* rhombohedral Mg₆SeTe₅ [R3], biaxially strained by +3% in the (10-10) plane, cell otherwise fixed: DFT-PBEsol ΔE vs. the undeformed cell 14.24 meV per atom, average of the two in-plane principal stresses (tension taken as positive) 2.248 GPa
* trigonal CdPb₅S₅Se [P3m1], uniaxial strain ∥ [0001]: +1%: MACE-MPA-0 (machine-learned potential) ΔE vs. the undeformed cell 0.324 meV per atom, σ_uniaxial (tensile > 0) 0.387 GPa
* WZ indium(III) phosphide, uniaxial strain ∥ [11-20]: -0.8%: GFN1-xTB (tight binding) ΔE vs. the undeformed cell 0.403 meV per atom, σ_uniaxial (tensile > 0) -0.595 GPa
* SnGeSTe [R3m], +0.8% biaxial strain in the (0001) plane: MACE-MPA-0 (machine-learned potential) ΔE vs. the undeformed cell 0.626 meV per atom, average of the two in-plane principal stresses (tension taken as positive) 0.456 GPa
* rhombohedral AlPSeZn [R3m], (0001) biaxial strain, ε = +0.8%: DFT-r2SCAN ΔE vs. the undeformed cell 1.397 meV per atom, average of the two in-plane principal stresses (tension taken as positive) 1.349 GPa
* cubic platinum dinitride [Pa-3], uniaxial strain ∥ [001]: -0.75%: DFT-r2SCAN ΔE vs. the undeformed cell 1.249 meV per atom, σ_uniaxial (tensile > 0) -5.769 GPa
* rocksalt lead(II) telluride [Fm-3m], uniaxial strain ∥ [110]: +0.75%: WC ΔE vs. the undeformed cell 0.274 meV per atom, σ_uniaxial (tensile > 0) 0.354 GPa
* Ca4As2BrI [R-3m], +3% shear strain between [11-20] and [1-100]: DFT-r2SCAN ΔE vs. the undeformed cell 2.158 meV per atom, shear stress 0.777 GPa
* Ge2Si [P-3m1], +0.75% biaxial strain in the (0001) plane: DFT-PBEsol ΔE vs. the undeformed cell 1.398 meV per atom, average of the two in-plane principal stresses (tension taken as positive) 1.358 GPa
* monoclinic Pb₅SrTe₆ [C2/m], (010) biaxial strain, ε = +3%: r²SCAN+rVV10 ΔE vs. the undeformed cell 14.94 meV per atom, average of the two in-plane principal stresses (tension taken as positive) 2.187 GPa
* cubic ordered Sr₀.₂₅Ca₀.₇₅O [Pm-3m], biaxially strained by +3% in the (001) plane, cell otherwise fixed: rigid-ion Morse (force field) ΔE vs. the undeformed cell 19.29 meV per atom, average of the two in-plane principal stresses (tension taken as positive) 6.449 GPa
* rhombohedral BrCsF₂ [R-3m], (0001) biaxial strain, ε = -0.75%: MACE-MPA-0 (machine-learned potential) ΔE vs. the undeformed cell 0.128 meV per atom, average of the two in-plane principal stresses (tension taken as positive) -0.111 GPa
* rhombohedral Sb₄Se₃ [R-3m], uniaxial strain ∥ [1-100]: -2%: MACE-MPA-0+D3(BJ) (machine-learned potential) ΔE vs. the undeformed cell 1.168 meV per atom, σ_uniaxial (tensile > 0) -0.667 GPa
* trigonal CaCu₂Pb₂Sc [P-3m1], (0001) biaxial strain, ε = +1%: DFT-PBEsol (remark: doubtful) ΔE vs. the undeformed cell 1.049 meV per atom
* wurtzite ZnS [P63mc], -1.2% uniaxial strain along [11-20]: DFT (LDA) ΔE vs. the undeformed cell 0.817 meV per atom, σ_uniaxial (tensile > 0) -1.165 GPa
* monoclinic ordered MgS₀.₂₅Te₀.₇₅ [Cm], (001) biaxial strain, ε = -1%: rMS-RPBEl ΔE vs. the undeformed cell 1.019 meV per atom, average of the two in-plane principal stresses (tension taken as positive) -0.509 GPa